LAK on r2SCAN geometries predicts that an In atom (neighbours O at 2.09, 2.12, 2.13, 2.18 and 2.27 Å; nearest metal Ga at 3.06 Å; 4.82 Å from the defect) at an O vacancy (charge +1; the missing O was bonded to 3 In and 1 Zn; nearest metals In at 1.8 Å, Zn at 1.9 Å, In at 2.5 Å, In at 2.6 Å and Ga at 3.5 Å) in amorphous InGaZnO4 (remark: not checked against measurements; a learned potential made the glass; the isotropic part lacks core polarization; this form is never the stable one in HSE06) has an isotropic hyperfine constant A_iso of ¹¹⁵In of 39.0 MHz, a smallest-magnitude principal value of the ¹¹⁵In hyperfine tensor of 37.4 MHz, a ¹¹⁵In A-tensor principal value (middle by absolute value) of 37.7 MHz and a ¹¹⁵In HFCC (largest-magnitude principal component) of 42.0 MHz.
HSE06 + one-dimensional multiphonon theory gives interstitial K in α-quartz SiO2 in P3221 (net spin 1 μB at charge 0 and 0 μB at charge -1, in a metastable form at charge 0) (remark: one charge is never the lowest (negative U); near or past the s-wave limit, so it only shows fast capture; depends on where the coupling is taken; such values missed their lab check badly, and real capture can be far faster) an electron capture cross section by direct multiphonon emission at room temperature for the defect in charge state 0 of 5.8e-14 cm², an electron capture cross section by direct multiphonon emission at 150 K for the defect in charge state 0 of 6.4e-14 cm², an electron capture cross section by direct multiphonon emission at 450 K for the defect in charge state 0 of 5.8e-14 cm², a nonradiative electron capture coefficient at room temperature, direct multiphonon emission, for a center initially in charge state 0 of 9.6e-07 cm³/s and an Ea of the electron capture cross section around 300 K, defect initially in charge state 0 of 0.00 eV.
rev-vdW-DF2 predicts that an adlayer of TaCp on N-terminated ε-TaN(10-11) (periodic surface cell of 1.12 square nanometres) (remark: not checked against measurements; a forced packing, past saturation) has an E_form per adsorbate (mean, 5.4 nm⁻², reference states Ta(s), CH4(g), H2(g)) of 5.21 eV.
RPBE//rev-vdW-DF2 gives SiCl3CH3* dissociation to SiCl2CH3* + Cl* at the (110) surface of molybdenum (remark: the saddle is mainly another motion than the bond's breaking) a TS energy vs. gas-phase reactant of 0.78 eV.
PW6B95-D3(BJ)//ωB97X-D3(BJ) predicts that gaseous Ni(N(CH3)2)Cp (remark: the singlet is spin-contaminated, so the true gap may be twice this) has a singlet–triplet splitting E(S) − E(T) of 33.9 kJ/mol.
PBEsol ΔSCF on r2SCAN geometries predicts that the V_B–H_i pair in cubic boron arsenide in F-43m (charge -2, atom: As with 1 H at 1.52 Å and 3 B at 2.05 Å, 1.5 Å from the defect) (remark: such values missed their lab check) has a binding-energy shift of the As 3d photoemission peak from its position in the defect-free material of -0.87 eV.
r2SCAN meta-GGA gives a regular Si-Si bond with added NH near the interface of nitrided SiO2 on Si(001) (1.2 Å into the Si from interface 1) (remark: one site in one model; shallow levels aren't counted; a lower structure may be missing) a stable charge q for EV ≤ EF ≤ EC of Si of 0.00 e.
r2SCAN+rVV10 gives Si2Cl6 adsorbed on bare monoclinic HfO2(-111) (coverage 0.76 per nm², intact) (remark: at best metastable, as a reacted form is lower in r2SCAN+rVV10) a net QTAIM charge of the adsorbate of 0.05 e and a vacuum-level change caused by the adsorbate of 0.55 eV.
PBEsol ΔSCF on r2SCAN geometries gives the Te_O defect in beta-gallia in C2/m (charge 0, on the O site with 3 Ga at 1.84 to 1.94 Å, atom: O with 4 Ga at 1.90 to 2.13 Å, 2.9 Å from the defect) (remark: such values missed their lab check) an O 1s binding energy shift with respect to the corresponding site in the pristine bulk of -0.44 eV and an O 1s XPS chemical shift vs. the mean of all oxygen sites in the defect-free crystal of -0.33 eV.
HSE06 ΔSCF on r2SCAN+rVV10 geometries predicts that a C atom (in C2H6AlO3; bonded to 3 H and O) of the adsorbed product of the step O-AlMe2* + O3 → O-AlMe(OOOMe)* (earlier: AlMe3 monomer binds at O-H and loses Me as CH4) on α-Al2O3 (0001) (hydroxylated, bridging OH: 15.3 nm⁻²) (adsorbed at an areal density of 0.73/nm²) (remark: not checked against measurements; the product may have lower forms) has a C 1s photoelectron binding-energy shift ΔEb, taking C bonded to 3 H and Al in gaseous (CH3)3Al as zero of 1.29 eV.
rev-vdW-DF2 gives Rh(cyclo[CCHCHCHCH])(C2H4)2 on Rh(111) a shortest rhodium-rhodium bond from adsorbate to surface of 2.63 angstrom, a d(C_ads–Rh_surf), shortest of 2.05 angstrom, a d_max(Rh-C) within the adsorbate of 2.20 angstrom and a longest intra-adsorbate C-C bond length of 1.49 angstrom.
RPA@PBEsol on r2SCAN+rVV10 geometries predicts that a bilayer of MoSSe (Se-Mo-S from the bottom) on WSe2 midway between AbA BcB and AbA CaC stacking (site letters run upward, cations lowercase and anions uppercase, layers constrained to equal in-plane lattice constants) (remark: not checked against measurements; sensitive to the layer spacing, which this method didn't relax) has an energy relative to AbA BcB stacking of 15.15 meV per unit cell.
DD-PBE0 predicts that a V_O+2H complex in a-GaZnO (Ga:Zn = 1:1) (EF = CBM, chemical-potential references ½O2, ½H2) (remark: a learned potential made the glass; not checked against measurements) has a formation energy spread (1σ) over sites at charge +2 of 0.57 eV and a formation energy spread (1σ) over sites at charge 0 of 0.41 eV.
HSE06 hybrid DFT predicts that the Pt_Ge defect in germanium-I (total magnetic moment 1 μB for q = +1 and 0 μB for q = 0) (remark: the spin is unsure; such values missed their lab check) has a lattice relaxation energy in charge state +1, starting from the relaxed structure of charge state 0 of 0.09 eV, a Huang–Rhys factor for lattice relaxation after the charge-state change 0 → +1, evaluated in charge state +1 of 11, an energy of the effective phonon mode at charge +1, 1D configuration coordinate for the +1/0 transition of 8 meV, a lattice relaxation energy in charge state 0, starting from the relaxed structure of charge state +1 of 0.11 eV, a Huang–Rhys factor for lattice relaxation after the charge-state change +1 → 0, evaluated in charge state 0 of 10 and an energy of the effective phonon mode at charge 0, 1D configuration coordinate for the +1/0 transition of 11 meV.
rev-vdW-DF2 gives the dissociation step COOH(a) → CO(a) + OH(a) on the Si-terminated (10-11) slab of hexagonal MoSi2 (remark: not checked against measurements; the surface itself rearranges) a reaction energy for separately adsorbed reactants and products of -0.99 eV.
r2SCAN-D4//ωB97X-D3(BJ) predicts that the gas-phase dissociation ZnI2 → ZnI + I (remark: not checked against measurements) has a ΔE_diss(0 K) of 3.17 eV.
HISS + transition-state theory with a kT/h prefactor predicts that a C dangling bond back-bonded to three Si atoms near the interface of SiO2 on the polar (0001) and (000-1) faces of 4H-SiC (0.8 Å into the 4H-SiC from interface 2, the C face, (000-1), of 4H-SiC against SiO2, total charge 0, reaction: C-H + H2O → C-OH + H2) (remark: one path at one site in one model; an end point may not be fully relaxed; the reactants have a lower arrangement; not checked against measurements) has an order of magnitude, log10(k/s⁻¹), of the forward rate with zero-point vibrational energy correction at 125 °C of -67.2 and an order of magnitude, log10(k/s⁻¹), of the forward rate with zero-point vibrational energy correction at 400 °C of -34.2.
scalar-relativistic r2SCAN predicts that an isolated pair of neutral Si and Cu atoms (lowest electronic state found, classical scattering by the repulsive part of the potential, by centre-of-mass energy) (remark: not checked against measurements) has a σm at 100 eV of 2.84 Å², a σm at 300 eV of 1.74 Å², a σm at 1000 eV of 0.878 Å² and a σm at 3000 eV of 0.408 Å².
HSE06 on r2SCAN+rVV10 geometries gives polar orthorhombic (Pca21) ZrO2 with Y on 3.12% of the cation sites and Nb on 3.12% of the cation sites (stress-free, single Zr30YNbO64 special quasirandom structure, collective polarization reversal through the Pbcm intermediate with oxygen crossing the cation planes) a calculated VBM–CBM gap (at the transition state) of 4.81 eV.
DFT (PBEsol) gives F migration by the interstitial mechanism in cubic Y2O3 in Ia-3 (path: the lowest for long-range travel, charge -1) (remark: not checked against measurements) a migration barrier Em of 1.81 eV.
PBEsol on rescaled r2SCAN geometries predicts that a free-standing 0.64 nm diameter [001] nanowire of Ni2Si in Pnma (21 atoms per repeat, as Ni14Si7) (remark: this method missed its lab check on elements' work functions) has a WF of 4.72 eV.
transition-state theory with Eckart tunneling on r2SCAN-D4//ωB97X-D3(BJ) gives the gas-phase silylation Rh(C2H4)2Cp + SiH4 → Rh(C2H4)2(SiH3) + CpH (remark: not checked against measurements; a lower saddle may exist) a log10 of the high-pressure-limit rate constant (cm³ molecule⁻¹ s⁻¹) at 100 °C of -32.1, a log10 of the high-pressure-limit rate constant (cm³ molecule⁻¹ s⁻¹) at 200 °C of -28.2, a log10 of the high-pressure-limit rate constant (cm³ molecule⁻¹ s⁻¹) at 300 °C of -25.6 and a log10 of the high-pressure-limit rate constant (cm³ molecule⁻¹ s⁻¹) at 400 °C of -23.7.
ωB97M-V without VV10//ωB97X-D3(BJ) predicts that gaseous SiCl2(NMe3) (name: dichloro(trimethylamine)silicon) has a molecular dipole moment of 6.07 D.
RPBE ΔSCF on r2SCAN+rVV10 geometries gives a surface Ir atom (bonded to 9 Ir, and to O of the adsorbate; level with the adsorbate-free surface's top heavy atom) beside intact adsorbed MeOH on adsorbate-free Ir (111) facet (adsorbed at an areal density of 0.98/nm²) a BE(Ir 4f7/2) relative to the Fermi edge with single-line experimental calibration of 60.64 eV and an Ir 4f7/2 CLS relative to the substrate component of -0.17 eV.
RPBE on r2SCAN geometries predicts that the Mo_i defect in TiTaN2 in I41/amd (ordered alloy) (remark: not checked against measurements) has an impurity formation energy of Mo with μ_Mo = E_bulk(Mo) of 8.14 eV.
r2SCAN meta-GGA predicts that an additional tin atom in the amorphous SiO2 matrix (q = +2, midgap Fermi level, mean over the most stable site in each supercell) (remark: not checked against measurements; a learned potential made the glass) has a solution energy with bulk tin as the reference state of 2.83 eV and an E_sol (ref. free Sn atom) of -0.30 eV.
one-shot HSE06 on r2SCAN+rVV10 orbitals and geometries predicts that a freestanding anatase (I41/amd) TiO2 (001) slab with 6 cation layers (2×2 surface unit cell, area 57 Å², HF adsorbed on both sides, 6 on each) (remark: not checked against measurements) has an E_surf (mean of both faces, relative to the crystal and free HF at 0 K) of -1.10 J/m^2 and an adsorption energy per HF relative to the bare film (negative if favorable) of -1.294 eV.
rev-vdW-DF2 gives Al_4 adsorbed on a 2D h-BN monolayer (most favorable adsorption geometry found, cluster unreacted with the surface) (remark: the same calculation in r2SCAN+rVV10 missed its lab check) an energy per atom to break the cluster up completely into isolated adatoms on the surface of 1.29 eV, an E_detach (one atom to an isolated adatom) of 1.92 eV, an energy per atom relative to the bulk metal of 1.73 eV, a per-atom atomization energy of the supported cluster, to free atoms and the bare surface of 1.61 eV and a dissociation energy into adsorbed 2-atom and 2-atom clusters of 2.32 eV.
r2SCAN+rVV10 gives the reaction 1/2 Cl2(g) → Cl(surface) on initially clean Pd(110) after adsorption of 14.0 Cl atoms per nm² (in-plane supercell area: 0.86 nm2) (remark: this method missed its lab check; a rebuilt layer, which a real surface needn't reach; its electronic state is in doubt; r2SCAN+rVV10's magnetism here may be an artefact) a mean reaction energy between zero coverage and this coverage of -1.48 eV and an average ΔE of reaction over the coverage range from 9.3 per nm² to the present coverage of -0.96 eV.
B3LYP-D4/C-PCM gives the first intermediate in the aqueous cleavage of the Si-O bond of SiF3-OSiH3 (a cluster model of SiO2) by H3PO4 with H3O⁺ (3 further explicit waters, etchant at 1 mol/L, its parts already together, associative path; at this point: adduct) a length of the Si–O bond to the leaving group of 1.664 angstrom.
binary-encounter-Bethe (BEB) theory on Hartree-Fock orbitals with an ωB97M-V threshold gives gaseous AgI (name: silver monoiodide) (remark: not checked against measurements; its ionization threshold is unsure; Hartree-Fock's electronic state may differ from DFT's) a Maxwellian electron-impact ionization rate coefficient at Te = 2 eV of 1.1e-15 m³/s, a Maxwellian electron-impact ionization rate coefficient at Te = 3 eV of 6.2e-15 m³/s, a Maxwellian electron-impact ionization rate coefficient at Te = 5 eV of 2.9e-14 m³/s and a Maxwellian electron-impact ionization rate coefficient at Te = 10 eV of 1.1e-13 m³/s.
LAK + defect scattering theory predicts that the Cl_Si defect in HfSi2 (hafnium disilicide) in Cmcm (4c silicon site, first neighbor another silicon atom 2.39 Å away) (remark: not checked against measurements) has a Tr(Δρ0)/(3c) (c → 0) of 35.0 μΩ cm per at.%.